Crystal & Symmetry & Theory & Remark & Result \\
\hline
Li2MnGeCl6 & R3, No. 146 & r2SCAN+U & - & centroid of the occupied Cl 3p PDOS (E_VBM = 0) -2.60 eV \\
K3BrF2 & Immm, No. 71 & r2SCAN+rVV10 shifted to the HSE06 gap & - & refractive index along the a axis at 589 nm 1.52; refractive index along the b axis at 589 nm 1.52; refractive index n_c at 589 nm 1.51 \\
Ba6Pt2Zn & P-31m & r2SCAN & - & volume 46.9 Å³ per atom \\
Ti3Zn3O & Fd-3m, No. 227 & r2SCAN & - & elastic shear modulus 95.6 GPa; elastic modulus 236 GPa; Poisson's ratio σ 0.23; calculated density 6.38 g/cm³; inverse volume compressibility 148 GPa; universal anisotropic index 0.01 \\
Li2GeWO6 & R3 & r2SCAN & - & oxygen 2p occupation number per atom 5.0; centroid of the occupied O 2p PDOS (E_VBM = 0) -2.05 eV \\
Y2AlGe6 & C2/m, No. 12 & r2SCAN & metallic, and in good metals electrons carry most of the heat & bulk/shear modulus ratio 1.97; longitudinal acoustic velocity 4.85 km/s; transverse sound velocity 2.67 km/s; v_m 2.97 km/s; Debye temperature (Θ_D) 325 K; minimum lattice contribution to the thermal conductivity 0.76 W/m·K \\
Ti10Si3Sb3 & P-62m, No. 189 & r2SCAN & - & elastic modulus c11 216 GPa; elastic modulus c12 133 GPa; elastic modulus c13 53.1 GPa; elastic modulus c33 253 GPa; elastic modulus c44 41.1 GPa \\
HfNiPtCu & I-4m2, No. 119 & r2SCAN & - & hafnium 5d occupation number per atom 3.2; normalized first moment of the occupied Hf 5d projected density of states about E_F -3.23 eV; nickel 3d occupation number per atom 8.9; normalized first moment of the occupied Ni 3d projected density of states about E_F -1.76 eV; platinum 5d occupation number per atom 8.9; normalized first moment of the occupied Pt 5d projected density of states about E_F -4.04 eV \\